DFT results

With PBEsol ΔSCF on r2SCAN+rVV10 geometries, we obtain for an O atom (in C5H10O2; bonded to H and C; donating an H bond to O) of reacted tBuCOOH (turned into C6H13O2 (with CH3 from the slab, on Si)) on a-SiO2 capped with 2.1 trimethylsiloxy and 2.1 OH groups per nm² (adsorbed at an areal density of 0.69/nm²) (remark: not checked against measurements; one small patch, and a learned potential made the glass; the surface is metastable, as it has a lower form; other products may be lower) a core-level O 1s binding-energy shift (relative to O bonded to H and C in gaseous tBuCOOH) of -2.74 eV.
Calculations on an O atom (bonded to 3 Hf at 2.02 to 2.13 Å; 1.8 Å from the defect's centre; 3.3 Å into the amorphous HfO2 from the interface) at an O vacancy (charge +2; 4.2 Å into the amorphous HfO2 from the interface) in a stack of amorphous HfO2/monolayer WS2 stack with r2SCAN ΔSCF on HSE06+D3(BJ) geometries (remark: atoms' shifts narrowly missed their lab check; one small model of the interface) yield an E_B − ⟨E_B⟩ for O 1s (average taken inside the amorphous HfO2 without the defect) of 0.92 eV.
Calculations on Be on Ga's site next to interstitial H in β-Ga2O3 (C2/m) (charge 0, on the Ga site with 4 O at 1.84 to 1.87 Å, atom: O with 1 H at 0.97 Å, 1 Be at 1.94 Å and 2 Ga at 2.08 Å, 1.0 Å from the defect) with r2SCAN ΔSCF (remark: such values missed their lab check) yield an O 1s XPS chemical shift vs. the equivalent site in the defect-free crystal of 1.67 eV, a ΔE_B(O 1s) relative to the perfect-crystal O site average of 1.44 eV, an initial-state O 1s binding-energy shift with respect to the corresponding site in the pristine crystal of 1.14 eV and a final-state relaxation contribution to the O 1s BE shift from the perfect-lattice value at the same site of 0.53 eV.
With LAK ΔSCF on r2SCAN geometries, we obtain for an O atom (neighbours Ga at 1.85 Å (which has 4 O), Ga at 1.87 Å (4 O), In at 2.28 Å (6 O); 2.34 Å from the defect) at an O vacancy holding one H (charge +1; as H on metal; the missing O was bonded to 1 In and 2 Ga; nearest metals Ga at 1.9 Å, In at 2.3 Å, Ga at 2.5 Å, Ga at 2.8 Å and Ga at 3.5 Å) in amorphous indium-gallium oxide (1:2 In:Ga) (remark: not checked against measurements; a learned potential made the glass; without the cell's charged background, about 0.2 eV higher per unit of positive charge) a ΔBE(O 1s) relative to the O mean in the defect-free film of 0.09 eV.
With r2SCAN ΔSCF on HSE06 geometries, we obtain for an O atom (bonded to 2 Si at 1.74 to 1.75 Å and 1 Al at 2.05 Å; 3.2 Å from the defect's centre; 0.1 Å into the amorphous Al2O3 from the interface) at an O vacancy (charge +2; 2.8 Å into the amorphous Al2O3 from the interface) in a stack of Al2O3/Si(001) (remark: atoms' shifts narrowly missed their lab check; one small model of the interface; includes a wider rearrangement of the stack; not converged with the cell's size) an E_B − ⟨E_B⟩ for O 1s (average taken inside the amorphous Al2O3 without the defect) of 1.18 eV.
Calculations on an O atom (in C4H10AlO; bonded to C and Al, and to Zn of the surface) of the adsorbed product of the step AlMe2(OiPr) → AlMe(OiPr)* + Me* on ZnO(10-10) (wurtzite, clean surface) (adsorbed at an areal density of 0.75/nm²) with HSE06 ΔSCF on r2SCAN+rVV10 geometries (remark: not checked against measurements; the product may have lower forms) yield a ΔE_B(O 1s) relative to gas-phase Al(CH3)2(OiPr) (O bonded to C and Al) of 0.05 eV.
With LAK ΔSCF on r2SCAN geometries, we obtain for an O atom (neighbours Ga at 1.82 Å (which has 4 O), Ga at 1.83 Å (4 O), Zn at 1.96 Å (4 O)) in amorphous gallium-zinc oxide (1:1 Ga:Zn) (quenched sample no. 3, free of defects) (remark: not checked against measurements; a learned potential made the glass) a ΔBE(O 1s) relative to the O mean in the defect-free film of 0.06 eV.
With LAK ΔSCF on r2SCAN geometries, we obtain for an O atom (neighbours Ga at 1.91 Å (which has 4 O), Ga at 1.97 Å (5 O), In at 2.11 Å (5 O)) in amorphous indium-gallium oxide (1:1 In:Ga) (quenched sample no. 7, free of defects) (remark: not checked against measurements; a learned potential made the glass) a ΔBE(O 1s) relative to the O mean in the defect-free film of -0.37 eV.